First-principles data

LaPt5 [P6/mmm], r2SCAN structure; r2SCAN; average Fermi velocity: 5.47 ×10⁵ m/s
polar orthorhombic (Pca21) HfO2, clamped to the polar phase's (011) plane at -2% biaxial strain, in its own lowest orientation; r2SCAN (remark: not checked against measurements); total energy relative to the ferroelectric orthorhombic (Pca2_1) film: 0.0 meV per formula unit
gas-phase reaction between RuO4 and H2 yielding the addition product RuH(O)3(OH); r2SCAN-D4//ωB97X-D3(BJ) (remark: not checked against measurements); enthalpy of activation at 298 K (singlet pathway, from separated reactants): 226.6 kJ mol⁻¹
vdW stack of 4 WS2 layers in AbA-BaB-AcA-CaC registry, sites lettered from the bottom, anions in capitals; HSE06-D3(BJ) on r2SCAN+rVV10 geometries (remark: not checked against measurements); potential step (top vacuum minus bottom vacuum): -49.3 mV; out-of-plane 2D polarization (positive upward): -0.437 pC/m
bare Cu(111), reaction Ru(EtCp)2 → C14H17Ru* + H* (by C-H scission; Ru(EtCp)2 = bis(ethylcyclopentadienyl)ruthenium) at a full inhibitor layer of hexanethiol (bound by HexSH → C6H13S* + ½ H2; 6.1 per nm²), 1.48 nm² cell, gas at 10 Pa; transition-state theory on r2SCAN+rVV10 (remark: not checked against measurements; a surface atom is drawn up, over an unknown barrier; from a constrained structure, not a true saddle; with estimated vibrations); Arrhenius activation energy at 250 °C, relative to the adsorbed state: 5.96 eV; log10 of the attempt frequency for reaction from the adsorbed state in s⁻¹ at 250 °C: 13.9; log10 of the first-order rate constant for reaction of the adsorbed species, in s⁻¹, at 250 °C: -43.5; log10 of the reactive uptake coefficient at 250 °C: -58.5
amorphous In-Zn-O with In:Zn = 1:5, O atom (bonded to 3 Zn; to 1 In and 3 Zn without the defect; 1.58 Å from the defect) at interstitial H (charge -1; as a hydroxyl; nearest metals Zn at 2.3 Å, Zn at 2.3 Å, In at 2.5 Å, Zn at 2.6 Å and Zn at 2.6 Å); r2SCAN (remark: not checked against measurements; a learned potential made the glass; it may ionize in a larger cell; metals trap two of the electrons, and in HSE06 such forms are almost never as stable as charge +1; includes a lasting rearrangement of the glass; without the cell's charged background, about 0.2 eV higher per unit of positive charge; with the core hole its sign may differ); O 1s binding energy shift in the initial-state approximation, relative to the O mean in the pristine film: -0.30 eV; initial-state O 1s core-level binding energy shift relative to the same atom in the defect-free structure: -0.21 eV
amorphous SiO2 surface bearing 4.1 OH groups per nm², reaction O-H* + HfCp2Cl2 → O-Hf(C5H5)Cl2* + CpH (HfCp2Cl2 = dichlorobis(cyclopentadienyl)hafnium) at a full inhibitor layer of acetic acid (bound by AcOH + OH* → C2H3O2* + H2O; 3.4 per nm²), less one molecule per cell,, 1.45 nm² cell, gas at 10 Pa; transition-state theory on r2SCAN+rVV10 (remark: not checked against measurements; one patch of a glass that a learned potential made; the slab has a lower form; with estimated vibrations); log10 of the attempt frequency for reaction from the adsorbed state in s⁻¹ at 250 °C: 10.6; log10 of the first-order rate constant for reaction of the adsorbed species, in s⁻¹, at 250 °C: -5.2
hydroxylated β-Ga2O3(010), with 5.8 terminal OH and 5.8 bridging OH per nm², after replacing 5.8 OH per nm² by F, reaction OH(surface) + 1/2 F2(g) → F(surface) + 1/2 O2(g) + 1/2 H2(g), 1.37 nm² cell; r2SCAN+rVV10 (remark: not checked against measurements); average reaction energy from zero to this coverage: -0.63 eV
product complex of the gas-phase reaction Si(CH3)2(N(CH3)2)2 + HOSiH2OSiH2OH → Si(CH3)2(N(CH3)2)(OSiH2OSiH2OH) + HN(CH3)2, singlet; path: proton relay through the neighboring OH; second reactant: a molecular model of a pair of neighbouring silanols; surface modeled: silica; r2SCAN-D4//ωB97X-D3(BJ) (remark: not checked against measurements); enthalpy minus the summed enthalpies of the isolated reactants, all at 298 K: -126.3 kJ mol⁻¹
reduced-density amorphous InGaZnO4 (ρ = 4.75 g cm⁻³), In atom (neighbours O at 2.07, 2.14, 2.17 and 2.17 Å; nearest metal In at 3.02 Å; 2.03 Å from the defect) with the most spin in its sphere at an O vacancy (charge +1; the missing O was bonded to 3 In; nearest metals In at 2.0 Å, In at 2.2 Å, In at 2.3 Å, Ga at 3.3 Å and Ga at 3.7 Å); r2SCAN (remark: not checked against measurements; a learned potential made the glass; this method's Ga and In couplings were 30 to 70% too small in two measured radicals; the isotropic part lacks core polarization; this form is never the stable one in HSE06); isotropic hyperfine parameter a for In-115: 2700 MHz; principal ¹¹⁵In hyperfine coupling constant of least magnitude: 2646 MHz; ¹¹⁵In HFCC (intermediate-magnitude principal component): 2649 MHz; largest-magnitude eigenvalue of the In-115 hyperfine matrix: 2804 MHz
wurtzite ZnO [P63mc], Mg on Zn's site next to interstitial H, charge +1, Cs symmetry, atom: the defect's Mg, with 4 O as neighbours; r2SCAN; on-site force constant along the stiffest axis (all other atoms fixed): 15.1 eV/Å²; on-site IFC (intermediate axis, other atoms fixed): 14.2 eV/Å²; on-site IFC (softest axis, other atoms fixed): 11.7 eV/Å²
atomic iodine adsorbed on the Si-terminated (112) surface of tetragonal MoSi2 with 7.3 preadsorbed silicon atoms per nm², 1.24 nm² cell; rev-vdW-DF2 (remark: this method missed its lab check on clean surfaces; the surface itself rearranges; the layer rearranges into a lower form than its reference; the search may have missed a lower arrangement of the layer); binding energy to the surface (negative if bound): -2.59 eV; ΔΔE_ads vs. clean surface (positive = weaker binding): 0.12 eV
gaseous ZnCl(NH2), name: amidochlorozinc; binary-encounter-Bethe (BEB) theory on Hartree-Fock orbitals with an ωB97M-V threshold (remark: not checked against measurements); σ_ion (total, electron impact, 70 eV): 8.39 Å²; σ_ion (total, electron impact, 100 eV): 8.28 Å²; σ_ion (total, electron impact, 200 eV): 6.86 Å²; σ_ion (total, electron impact, 500 eV): 4.30 Å²; σ_ion (total, electron impact, 1000 eV): 2.72 Å²
bare W(110) surface, reaction N2H4 → NHNH2* + H* (dissociative adsorption), 1.13 nm² cell; transition-state theory on r2SCAN+rVV10 (remark: this method missed its lab check on barriers); log10[k(100 °C)/s⁻¹], starting from the adsorbed state: 7.0; log10[k(200 °C)/s⁻¹], starting from the adsorbed state: 8.2; log10[k(300 °C)/s⁻¹], starting from the adsorbed state: 9.0; log10[k(400 °C)/s⁻¹], starting from the adsorbed state: 9.6
reaction of H2O2 with WO2(OH)–OWO2OH (model compound for WO3) in water that cleaves the W–O linkage but not the reagent's O–O bond, 3 further explicit waters, etchant at 1 mol/L, a path on which the metal first binds the new group; LC-ωPBE-D3(BJ)/SMD//B3LYP-D4 (remark: this method missed its lab check; a lower path may exist; the metal has fewer neighbors than in many solids, so may react far more easily than its film; the metal may hold too few waters; ωB97M-V's barriers on metals are below measured ones; forms with a further bridge, which can be much lower, were left out); Gibbs free energy barrier at 25 °C (largest rise from the reactants or any preceding minimum): 63.3 kJ mol⁻¹; base-10 logarithm of the per-bond Eyring rate in s⁻¹ at 25 °C and an etchant concentration of 1 mol L⁻¹: 1.7
one Co atom on free-standing monolayer h-BN with a four-atom hole (one N and its three neighbours) whose 6 rim atoms are replaced by O; HSE06+rVV10 on r2SCAN+rVV10 geometries (remark: not checked against measurements; assumes that the spin changes freely); activation energy for penetration of the sheet from the site where it lands: 0.59 eV
gas-phase reaction PhEt → cyclo[C(CHCH3)CHCHCHCHCH] + H, PhEt: ethylbenzene; r2SCAN-D4//PBE0-D3(BJ) (remark: not checked against measurements); ΔH_r(T = 298 K): 338.8 kJ mol⁻¹
the reaction H2O* → OH* + H* on Si-terminated Mo5Si3(110); optB88-vdW//rev-vdW-DF2 (remark: not checked against measurements); reaction energy with each species adsorbed separately: -1.12 eV
Zr2Al2O7 glass, one H2O molecule, at one cell's lowest site, centred 2.37 Å from the nearest atom of the undisturbed glass, closest contact H to O 1.56 Å; rev-vdW-DF2 on r2SCAN+rVV10 geometries (remark: not checked against measurements; a learned potential made the glass; for the intact gas, which may also react with the glass); E(host + dissolved gas) − E(host) − E(free gas): -0.48 eV
fluorinated rutile TiO2(110), with 5.2 terminal F and 5.2 bridging F per nm², band of the skeletal bend at Ti bonded to two F and four O (mixed with the symmetric Ti-F stretch of F bonded to two Ti; motion of the slab's own bonds; 3 modes per cell), 1.1 nm² cell; r2SCAN+rVV10 (remark: such values missed their lab check in r2SCAN+rVV10; one of several forms of this termination; less sure, as it couples to atoms that were held); ω_harm (lowest mode of the band): 513 cm^-1; harmonic vibrational frequency of the band's highest mode: 546 cm^-1
single Co atom on freestanding graphene containing a C monovacancy at 6% biaxial tension, where it lands; r2SCAN+rVV10 (remark: this method missed its lab check); atom-to-midplane distance of the sheet: 0.70 angstrom
H-covered AlN(000-1), reaction SiH4(g) + H* → SiH3* + H2(g) (exchange with a surface group; the molecule's H atom bonds to the surface group's H atom, and the rest of the molecule stays on the surface) at a surface N atom, H on three top atoms in four, 1.00 nm² cell; transition-state theory on r2SCAN+rVV10 (remark: not checked against measurements); log10 of the reaction rate per free site in s⁻¹ from the gas at 1 Torr and 1100 °C: 1.3; log10 of the reaction rate per free site in s⁻¹ from the gas at 1 Torr and 1350 °C: 1.6; log10 of the reaction rate per free site in s⁻¹ from the gas at 1 Torr and 1600 °C: 1.8
gas-phase reaction WO2Br2 → WOBr2 + O; a collision-limit estimate on CCSD(T)//PBE0-D3(BJ) with Lindemann falloff (remark: not checked against measurements; a ground state's spin is unsure); decadic logarithm of the maximum rate coefficient in s⁻¹ at 300 °C in 100 Pa of N2: -43.9
Si3Ge (P-4m2) doped with 3.8×10²⁰ cm⁻³ phosphorus (3.12% of the Ge sites), ordered alloy, periodic array of neutral dopants, at the undoped r2SCAN lattice, no spin-orbit coupling; r2SCAN (remark: the same calculation in HSE06 missed its lab check); computed doping-induced band gap change between the host-like band edges: -0.036 eV
Si(100)-(2×1):H,OH with one of each on every dimer and all OH along the same edge of the row, reacted NF3 (split into N (on Si) and 3 × F (on Si)), coverage 0.85 per nm²; r2SCAN on r2SCAN+rVV10 geometries (remark: other products may be lower); adsorbate-induced VL shift vs. the surface before adsorption: 0.65 eV
the gas-phase dissociative ionization e⁻ + AlCl2(OH) → AlCl2 + OH⁺ + 2 e⁻; PBE0-D3(BJ)//ωB97X-D3(BJ) (remark: not checked against measurements); thermodynamic threshold (T = 0 K): 18.13 eV
fluorine atom adsorbed on the (111) surface of aluminum, 2.0 F atoms/nm², most stable site; RPBE on rescaled rev-vdW-DF2 geometries (remark: the same calculation in rev-vdW-DF2 missed its lab check on pure metals; has an imaginary mode, so a lower structure may lie near); adsorption energy (F taken from gaseous HF minus ½ H2, negative if exothermic): -1.24 eV
Pca2_1 HfO2 with 12.5 cat.% La clustered on adjacent cation sites and compensating V_O on 3.12% of O sites, stress-free, Hf28La4O62 cell, single domain, axis 1 the long one and 3 along the polarization as counted from fluorite; PBEsol (remark: not checked against measurements; the polar phase is strongly distorted); elastic tensor component C11: 322 GPa; elastic tensor component C22: 359 GPa; elastic tensor component C33: 369 GPa; elastic tensor component C23: 139 GPa; elastic tensor component C13: 122 GPa; elastic tensor component C12: 135 GPa
amorphous oxide with a metal composition of In:Ga:Zn = 1:3:6, O atom (neighbours Ga at 1.88 Å (which has 4 O), Zn at 1.93 Å (4 O), Zn at 1.96 Å (4 O)), defect-free, quenched sample 3, 1 eV broadening, energy scale calibrated to ZnO's measured peak; r2SCAN with a full core hole (remark: not checked against measurements; a learned potential made the glass); height of the only peak in the O K-edge absorption cross-section: 1.15 Mb
amorphous In-Zn-O with In:Zn = 5:1, In atom (bonded to 5 O; 2.99 Å from the defect) at interstitial H (charge +1; as a hydroxyl; nearest metals In at 2.6 Å, In at 2.7 Å, In at 2.9 Å, In at 3.0 Å and In at 3.2 Å); LAK on r2SCAN geometries (remark: such values missed their lab check, which had only other elements; a learned potential made the glass); ¹¹⁵In NMR quadrupolar coupling parameter C_Q: 296 MHz
gas-phase dissociative electron attachment e⁻ + BH2(iPr) → BH(iPr)⁻ + H; ωB97M-V//ωB97X-D3(BJ) (remark: not checked against measurements; a ground state's spin is unsure); thermodynamic threshold (T = 0 K): 4.26 eV
amorphous In-Ga oxide (In:Ga = 1:1), Ga atom (bonded to 6 O; 3.68 Å from the defect) at interstitial H (charge -1; as a hydroxyl; nearest metals In at 2.4 Å, In at 2.5 Å, Ga at 2.8 Å, In at 2.9 Å and In at 3.0 Å); r2SCAN (remark: such values missed their lab check; a learned potential made the glass; it may ionize in a larger cell; metals trap two of the electrons, and in HSE06 such forms are almost never as stable as charge +1; includes a lasting rearrangement of the glass); ⁷¹Ga quadrupole coupling constant (C_Q): 12.6 MHz; electric-field-gradient (EFG) asymmetry η: 0.73